Simulation summary

gaseous Fe(C2H4)(CO)3, name: tricarbonyl(ethylene)iron | ωB97M-V//ωB97X-D3(BJ) (remark: not checked against measurements; a ground state's spin is unsure; spin-contaminated) | vertical first electron affinity: 1.15 eV
gaseous SnBr2I, name: dibromoiodotin | PBE0-D3(BJ)//ωB97X-D3(BJ) (remark: not checked against measurements; probably a little low, as the bonds to iodine come out too short) | vertical first electron affinity: 3.16 eV | anion vertical detachment energy: 4.12 eV
gaseous WI, name: tungsten monoiodide | B2GP-PLYP-D3(BJ)//ωB97X-D3(BJ) (remark: not checked against measurements; includes a large, rough spin-orbit shift; probably a little low, as the bonds to iodine come out too short) | vertical first electron affinity: 1.54 eV
gaseous CrCp, name: (cyclopentadienyl)chromium | r²SCAN-D4//ωB97X-D3(BJ) (remark: not checked against measurements) | vertical first electron affinity: 1.06 eV | EA (adiabatic): 1.11 eV | anion vertical detachment energy: 1.26 eV
gaseous GaFI2, name: fluorodiiodogallium | PBE0-D3(BJ)//ωB97X-D3(BJ) (remark: not checked against measurements; probably a little low, as the bonds to iodine come out too short) | vertical first electron affinity: 0.86 eV | anion vertical detachment energy: 3.04 eV
gaseous SnI, name: tin monoiodide | PBE0-D3(BJ)//ωB97X-D3(BJ) (remark: not checked against measurements; probably a little low, as the bonds to iodine come out too short) | vertical first electron affinity: 1.35 eV | anion vertical detachment energy: 1.54 eV
gaseous TiMeF2, name: difluoro(methyl)titanium | CCSD(T)//ωB97X-D3(BJ) (remark: not checked against measurements; spin-contaminated) | vertical first electron affinity: 0.67 eV
gaseous NbI2, name: niobium diiodide | ωB97M-V//ωB97X-D3(BJ) (remark: not checked against measurements; probably a little low, as the bonds to iodine come out too short) | vertical first electron affinity: 1.79 eV | anion vertical detachment energy: 2.10 eV
gaseous CoF(CO), name: carbonylfluorocobalt | r²SCAN-D4//ωB97X-D3(BJ) (remark: not checked against measurements; the double hybrid and the other functionals disagree) | vertical first electron affinity: 1.50 eV | anion vertical detachment energy: 1.90 eV
gaseous RuI(CO)2, name: dicarbonyliodoruthenium | B2GP-PLYP-D3(BJ)//ωB97X-D3(BJ) (remark: not checked against measurements; probably a little low, as the bonds to iodine come out too short) | vertical first electron affinity: 2.89 eV | anion vertical detachment energy: 3.25 eV
gaseous ZrMe(OMe), name: methoxo(methyl)zirconium | B2GP-PLYP-D3(BJ)//ωB97X-D3(BJ) (remark: not checked against measurements; a ground state's spin is unsure; spin-contaminated) | vertical first electron affinity: 0.48 eV | EA (adiabatic): 0.61 eV
gaseous CoF(OH), name: fluoro(hydroxo)cobalt | B2GP-PLYP-D3(BJ)//ωB97X-D3(BJ) (remark: not checked against measurements; an electronic state is unsure; spin-contaminated) | vertical first electron affinity: 1.32 eV | EA (adiabatic): 1.42 eV
gaseous AlH2Cl, name: chlorodihydridoaluminium | r²SCAN-D4//ωB97X-D3(BJ) (remark: not checked against measurements) | vertical first electron affinity: 0.30 eV | EA (adiabatic): 0.77 eV | anion vertical detachment energy: 1.62 eV
gaseous Mo(CO), name: carbonylmolybdenum | CCSD(T)//ωB97X-D3(BJ) (remark: not checked against measurements; not a one-electron transition, so may not be a spectrum's first strong band) | vertical first electron affinity: 1.01 eV
gaseous SiBr2, name: dibromosilylene | r²SCAN-D4//ωB97X-D3(BJ) (remark: not checked against measurements) | vertical first electron affinity: 1.31 eV | EA (adiabatic): 1.59 eV | anion vertical detachment energy: 1.75 eV
gaseous YCl2I, name: dichloroiodoyttrium | ωB97M-V//ωB97X-D3(BJ) (remark: not checked against measurements; probably a little low, as the bonds to iodine come out too short) | vertical first electron affinity: 1.43 eV | anion vertical detachment energy: 1.68 eV
gaseous VCl4, name: vanadium tetrachloride | ωB97M-V//ωB97X-D3(BJ) (remark: not checked against measurements) | vertical first electron affinity: 3.73 eV
gaseous Cr(acac)3, name: tris(acetylacetonato)chromium | B2GP-PLYP-D3(BJ)//ωB97X-D3(BJ) (remark: not checked against measurements; an electronic state is unsure) | vertical first electron affinity: -0.38 eV
gaseous RhI(CO)3, name: tricarbonyliodorhodium | B2GP-PLYP-D3(BJ)//ωB97X-D3(BJ) (remark: not checked against measurements; probably a little low, as the bonds to iodine come out too short) | vertical first electron affinity: 1.14 eV | anion vertical detachment energy: 2.67 eV
gaseous NiF(dmamp), name: (1-dimethylamino-2-methyl-2-propoxo)fluoronickel | r²SCAN-D4//ωB97X-D3(BJ) (remark: not checked against measurements; the double hybrid and the other functionals disagree) | vertical first electron affinity: 0.48 eV
gaseous Fe(chd)(CO)2, name: dicarbonyl(1,3-cyclohexadiene)iron | B2GP-PLYP-D3(BJ)//ωB97X-D3(BJ) (remark: not checked against measurements; a ground state's spin is unsure; spin-contaminated) | vertical first electron affinity: 1.29 eV
gaseous CdI2, name: cadmium diiodide | PBE0-D3(BJ)//ωB97X-D3(BJ) (remark: not checked against measurements; probably a little low, as the bonds to iodine come out too short) | vertical first electron affinity: 0.74 eV | anion vertical detachment energy: 2.43 eV
gaseous MnO3, name: manganese trioxide | r²SCAN-D4//ωB97X-D3(BJ) (remark: not checked against measurements) | vertical first electron affinity: 3.11 eV | EA (adiabatic): 3.22 eV
gaseous PtO3, name: platinum trioxide | PBE0-D3(BJ)//ωB97X-D3(BJ) (remark: not checked against measurements) | vertical first electron affinity: 2.84 eV | EA (adiabatic): 3.03 eV | anion vertical detachment energy: 3.19 eV